Computed values

We ran r²SCAN on SiGe (F-43m) with Sb replacing 3.12% of the Ge atoms (7.3×10²⁰ cm⁻³) (ordered alloy, periodic neutral dopants on -43m-symmetry sites, pristine r2SCAN cell) (remark: not checked against measurements) and found that its mean nearest-neighbor distance of Sb is 2.569 Å, its displacement of Sb from the lattice site is 0.00 Å and its mean nearest-neighbor distance of the replaced atom in the undoped host is 2.402 Å. When the R3m phase of InGaZnO4 with antimony impurities occupying 6.25% of the gallium lattice sites (7.7×10²⁰ per cm³) (crystal with Ga and Zn in separate layers, periodic array of neutral dopants, at the undoped r2SCAN lattice, site symmetry 3m) is calculated with r²SCAN (remark: not checked against measurements), the mean nearest-neighbor distance of Sb is 2.116 Å, the shortest nearest-neighbor distance of Sb is 2.100 Å, the longest nearest-neighbor distance of Sb is 2.154 Å, the displacement of Sb from the lattice site is 0.04 Å and the mean nearest-neighbor distance of the replaced atom in the undoped host is 1.932 Å.